{"compound": "SiMe3(OEt) adsorbed on dried amorphous SiO2, with strained, exposed Si and 1.4 free OH per nm²", "system": "coverage 0.69 per nm², intact", "method": "ωB97M-V//r2SCAN+rVV10", "remark": "the same calculation in r2SCAN+rVV10 missed its lab check; one small patch, and a learned potential made the glass; the surface is metastable, as it has a lower form", "electronic adsorption energy ΔE_ads, exothermic negative [eV]": -1.66}